| formula | system | functional | remark | result |
|---|---|---|---|---|
| reaction tmeda* → CH3N(CH3)CH2CHN(CH3)CH3* + H* on Al-terminated NiAl(100) | tmeda: tetramethylethylenediamine | harmonic transition-state theory on rev-vdW-DF2 | this method missed its lab check on barriers | 200 °C forward rate constant, log10(k/s⁻¹) 1.5; 300 °C forward rate constant, log10(k/s⁻¹) 3.5; 400 °C forward rate constant, log10(k/s⁻¹) 4.9; 300 °C reverse rate constant per site at unit coverages, log10(k/s⁻¹) -3.4; log10 of the reactive uptake coefficient per gas-surface collision at T = 300 °C -1.4 |
| reaction SiCH3* → CH3* + Si* on Si-terminated IrSi(011) (axes b < a < c) precovered with 12.7 Si per nm² | A = 1.57 nm² | harmonic transition-state theory on rev-vdW-DF2 | this method missed its lab check on clean surfaces' barriers; the surface itself rearranges | 200 °C forward rate constant, log10(k/s⁻¹) -3.4; 300 °C forward rate constant, log10(k/s⁻¹) -0.5; 400 °C forward rate constant, log10(k/s⁻¹) 1.5; 300 °C reverse rate constant per site at unit coverages, log10(k/s⁻¹) -2.8 |